First-principles data

orthorhombic GeHgNa₂ in Cmcm, element: Na; PET-OMAD, harmonic, on a structure that the potential relaxed and DFT didn't; one-dimensional root-mean-square displacement of sodium at 298 K (MLIP) 0.177 Å
tetragonal As₂Co₂Na in I4/mmm, element: Na; PET-OMat, harmonic, on a structure that the potential relaxed and DFT didn't; one-dimensional root-mean-square displacement of sodium at 298 K (MLIP) 0.163 Å